[r²SCAN] cubic double perovskite Sr2GaSbO6: Sb 5p orbital occupancy per atom = 1.1, antimony 5p band centre (filled states only, valence band top at zero) = -4.78 eV, O 2p orbital occupancy per atom = 5.2, oxygen 2p band centre (filled states only, valence band top at zero) = -2.12 eV